First-principles data

Al2SbBi(1 1 0) [I-42d], 13.3 Å slab by DFT (PBEsol) → E_surf 0.55 J/m²
Ta4InSe4S4(0 0 1) [F-43m], 15.6 Å slab by TM (remark: doubtful: it includes the strain energy of another functional's geometry) → E_surf 0.40 J/m²
B1 strontium monosulfide(1 1 0), 6.3 Å slab by vdW-DF → E_surf 1.07 J/m²
Hf3NbN4(11-20) [R-3m], 7.9 Å slab by DFT (r2SCAN) → E_surf 2.75 J/m²